Formula, Case, Theory, Remark, Result
α-cristobalite SiO2(101) with 4.9 single silanols per nm², "band of the bend of OH bonded to Hf and Si (mixed with the Si-O stretch of O bonded to Hf and Si; one mode per cell) at the reacting site before the step O-HfCl(OH)2* + H2O → O-Hf(OH)3* + HCl (earlier: HfCl4 binds at O-H and loses Cl as HCl, then H2O replaces the grafted group's Cl with OH, releasing HCl (twice)), 1.6 nm² cell", rev-vdW-DF2, not checked against measurements, out-of-plane IR intensity per cell 10 km/mol
clean Ru(0001), "band of the symmetric Ru-O stretch of O bonded to three Ru (one mode per cell) at the reacting site after the step OMe* → O* + CH3* (earlier: OMe is adsorbed alone), 1.0 nm² per periodic cell", rev-vdW-DF2, not checked against measurements; the product may have lower forms, out-of-plane IR intensity per cell 3.1 km/mol
a-InGaZnO4 (6.9 OH/nm²), "band of the bend of OH bonded to two Zn (one mode per cell) at the reacting site after the step O-H* + TiCl4 → O-TiCl3* + HCl, 1.2 nm² per periodic cell", r²SCAN+rVV10, "not checked against measurements; one small patch, and a learned potential made the glass; the product may have lower forms", out-of-plane IR intensity per cell 0.2 km/mol
otherwise H-covered Si(001)-2×1, "band of the Si-H stretch of SiH3 bonded to C (2 modes per cell) at the reacting site after the step Si2H6(g) → SiH3* + SiH3* (at the two atoms of one dimer (bare Si and bare C)), 2.4 nm² cell", PBEsol, "not checked against measurements; the product may have lower forms; rough, from few k-points", in-plane infrared intensity Ix + Iy per cell 180 km/mol
hydroxylated (-111) face of monoclinic-phase HfO2 with singly coordinated OH at 2.3 nm⁻² and bridging OH at 2.3 nm⁻², "band of the bend of OH bonded to two Hf (the lower in wavenumber of 2 such; one mode per cell) at the reacting site before the step O-H* + InMe3 → O-InMe2* + CH4, 1.3 nm² per periodic cell", rev-vdW-DF2, not checked against measurements, out-of-plane IR intensity per cell 29 km/mol
clean Ir(111), "band of the rock of CH3 bonded to Pt (6 modes per cell) at the reacting site after the step Pt(MeCp)Me3 → C9H15Pt* + H* (Pt(MeCp)Me3 dissociates at a C-H bond of the ring's methyl), 1.0 nm² per periodic cell", rev-vdW-DF2, not checked against measurements; the product may have lower forms, out-of-plane IR intensity per cell 15 km/mol
β-Si3N4(0001) with surface densities of 6.0 nm⁻² for NH2 and 6.0 nm⁻² for NH, "band of the rock of CH2 bonded to C and N (mixed with the rock of CH3 bonded to C; the lower in wavenumber of 2 such; one mode per cell) at the reacting site after the step N-Hf(NH2)(NEtMe)2* + NH3 → N-Hf(NH2)2(NEtMe)* + HNEtMe (earlier: Hf(NEtMe)4 binds at N-H and loses NEtMe as HNEtMe, then NH3 replaces the grafted group's NEtMe with NH2, releasing HNEtMe), 1.5 nm² per periodic cell", rev-vdW-DF2, not checked against measurements; the product may have lower forms, out-of-plane IR intensity per cell 0.0 km/mol
clean Mo(110), "band of the C-C stretch of CH bonded to two C and Ru (mixed with the bend of CH bonded to two C and Ru; the higher in wavenumber of 2 such; 2 modes per cell) at the reacting site after the step RuCp2 → Ru(C5H5)* + C5H5*, 1.1 nm² per periodic cell", r²SCAN+rVV10, not checked against measurements; the product may have lower forms, out-of-plane IR intensity per cell 0.1 km/mol
"zinc-blende ZnS(110) with 1 ML of H2S (one per surface Zn), one-third dissociated into SH and H", "band of the S-H stretch of weakly hydrogen-bonded SH2 bonded to Zn (the lower in wavenumber of 2 such; one mode per cell) at the reacting site after the step S-H* + MoO2Cl2 → S-MoO2Cl* + HCl, 1.2 nm² per periodic cell", PBEsol, "not checked against measurements; the product may have lower forms; rough, from few k-points", in-plane infrared intensity Ix + Iy per cell 3100 km/mol
"Ge(100)-(2×1), with one H on each dimer atom", "band of the N-C stretch of CH3 bonded to N (mixed with the N-C stretch of CH2 bonded to C and N; C-C stretch of CH3 bonded to C; the higher in wavenumber of 2 such; 2 modes per cell) at the reacting site after the step Ge-H* + Hf(NEtMe)4 → Ge-Hf(NEtMe)3* + HNEtMe, 1.3 nm² cell", r²SCAN+rVV10, not checked against measurements; the product may have lower forms, out-of-plane IR intensity per cell 11 km/mol